First-principles data

Cs2Zn2SbP [Pmmn] | PBEsol | ΔE relative to the P6̄m2 ordered structure (0% unlike pairs): -39.69 meV per atom